DFT results

- Zr11Sn2N10 (R-3m): r2SCAN meta-GGA shear elastic modulus 125 GPa, Young modulus 309 GPa
- Fe6GeAs (P-6m2): r2SCAN meta-GGA largest site-resolved magnetic moment 2.73 μ_B, magnetic polarization J 1.85 T, absolute spin polarisation at the Fermi level 32 %, magnetic energy difference ΔE = E$_{other}$ − E$_{FM}$ (lowest-energy other order) 64 meV per magnetic atom
- rhombohedral Sb$_9$Te$_4$ (R-3m): optB88-vdW ρ$_{calc}$ 6.32 g/cm³, ΔE vs. competing phases 37 meV/atom, electronic DOS g(E$_F$) 0.41 per eV per atom
- orthorhombic Pt$_4$Co$_5$ (Cmcm), (010) surface plane, slab: large: r2SCAN meta-GGA oxygen adsorption energy calculated with the r²SCAN functional -0.29 eV
- rhombohedral NbHfN$_2$ (R-3m): DFT (PBEsol) magnetic moment 0.00 Bohr magnetons per atom
- hexagonal Ir$_2$Al$_2$BaO$_7$ (P6$_3$/m): HSE06 hybrid DFT calculated smallest direct gap 3.50 eV, calculated energy gap including spin-orbit interaction 3.17 eV, ρ$_{calc}$ 7.36 g/cm³, ΔE vs. competing phases 114 meV/atom
- CuTaO3 (C2/m): r2SCAN+U+rVV10 formation energy from the elements -2.31 eV atom⁻¹
- orthorhombic Sc$_2$Mg$_2$O$_5$ (Pbam): r2SCAN meta-GGA volume per atom 10.4 Å³/atom